We ran DFT (LDA) on Ta3NbSi4 (space group Pmmm, No. 47) and found that its density of states within about 0.2 eV of the Fermi energy is 0.446 states/eV per atom.
When FeS (space group P63/mmc, No. 194) is calculated with DFT-PBEsol, the density of states within about 0.2 eV of the Fermi energy is 1.056 states/eV per atom and the average v_F is 2.647 10⁵ m/s.